DFT results

According to PBEsol ΔSCF on r2SCAN+rVV10 geometries, a P atom (in Cl2P; bonded to 2 Cl, and to O of the surface) of reacted PCl3 (split into Cl2P (on O) and HCl (with H from the slab, with no bond to the surface)) on hydroxylated alpha-phase Al2O3 (0001) with 15.3 × 10¹⁴ bridging OH groups per cm² (coverage = 0.73/nm2) (remark: not checked against measurements; other products may be lower) has a phosphorus 2p3/2 core-electron binding energy shift (ΔCEBE) from P bonded to 3 Cl in gaseous PCl3 of -2.72 eV.

At the HSE06 ΔSCF on r2SCAN+rVV10 geometries level, a P atom (in a molecule with no bond to the surface; bonded to 3 O and C) of intact adsorbed BuPO3H2 on (101) surface of α-cristobalite SiO2 with a single-silanol density of 4.9 nm⁻² (coverage = 0.61/nm2) (remark: not checked against measurements) shows a core-level P 2p3/2 binding-energy shift (relative to P bonded to 3 O and C in gaseous BuPO3H2) of -0.01 eV.

At the PBEsol ΔSCF on r2SCAN+rVV10 geometries level, a P atom (in PH2; bonded to 2 H, and to Si of the surface) of reacted PH3 (split into PH2 (on Si) and H (on N)) on clean β-Si3N4(0001) surface (coverage = 0.67/nm2) (remark: not checked against measurements; the surface is metastable, as it has a lower form; other products may be lower) shows a phosphorus 2p3/2 core-electron binding energy shift (ΔCEBE) from P bonded to 3 H in gaseous PH3 of -2.03 eV.

At the r2SCAN ΔSCF on r2SCAN+rVV10 geometries level, a P atom (bonded to 3 H, and to Ru of the surface) of intact adsorbed PH3 on bare Ru(0001) (coverage 0.99 per nm²) (remark: not checked against measurements; at best metastable, as a reacted form is lower) shows a work-function-corrected P 2p3/2 binding energy shift vs. P with 3 bonded H neighbours in PH3 vapour (Φ of the adsorbate-free surface added) of -1.34 eV, an initial-state P 2p3/2 CLS vs P bonded to 3 H in PH3(g), after adding Φ of the adsorbate-free surface of 1.89 eV and a screening contribution to the P 2p3/2 binding energy shift with respect to P bound to 3 H in gaseous PH3, with the work function of the adsorbate-free surface added of -3.23 eV.

At the HSE06 ΔSCF on r2SCAN+rVV10 geometries level, a P atom (bonded to 3 H, and to Zn of the surface) of intact adsorbed PH3 on bare amorphous InGaZnO4 (coverage 0.86 per nm²) (remark: not checked against measurements; one small patch, and a learned potential made the glass) shows a phosphorus 2p3/2 core-electron binding energy shift (ΔCEBE) from P bonded to 3 H in gaseous PH3 of 1.01 eV.

At the RPBE ΔSCF on r2SCAN+rVV10 geometries level, a P atom (in PH2; bonded to 2 H, and to 2 Ir of the surface) of reacted PH3 (split into PH2 (on Ir) and H (on Ir)) on clean (111) surface of iridium (coverage = 0.98/nm2) (remark: not checked against measurements; other products may be lower) shows a work-function-corrected P 2p3/2 binding energy shift vs. P with 3 bonded H neighbours in PH3 vapour (Φ of the adsorbate-free surface added) of -1.72 eV.